Computed values

* the reaction Rh(hfac)(CO)* → Rh(CO)* + hfac* on Rh(111), hfac: hexafluoroacetylacetonate: rev-vdW-DF2 rhodium-oxygen distance in the activated complex (bond being broken) 2.77 Å, ν_imag of the transition state (magnitude, slab frozen) 63 1/cm, net atomic Bader charges summed over the adsorbate in the transition state -1.11 e, E_ZPE(TS) − E_ZPE(IS) -0.03 eV